First-principles data

formula, space group, system, theory, remark, relative energy vs. Im-3m ordering [meV/atom]
Ni3AgIn4, "P4/mmm, tetragonal", "P4/mmm site ordering, fraction of unlike pairs = 33%", PET-OMAD-S (machine-learned potential), -, -27.38
V4MnMo3, "P4/mmm, tetragonal", "P4/mmm site ordering, fraction of unlike pairs = 50%", r2SCAN-L, doubtful: it includes the strain energy of another functional's geometry, -3.272
Pd4Mg3Al, "P4/mmm, tetragonal", "P4/mmm site ordering, fraction of unlike pairs = 50%", WC, doubtful: it includes the strain energy of another functional's geometry, -5.077